Computed values

crystal, system, functional, clamped-ion piezoelectric coefficient e33 [C m⁻²], internal-strain contribution to the piezoelectric constant e33 [C m⁻²], clamped-ion elastic stiffness constant c33 [GPa]
"wurtzite Zn0.67Mg0.33O doped with Ge (4.17% of cation sites), charge-compensated by cation vacancies (4.17% of cation sites)", "cell and ions relaxed to zero stress, one Zn28Mg16Ge2O48 SQS cell, single ferroelectric domain", r2SCAN+rVV10, -0.42, 2.02, 286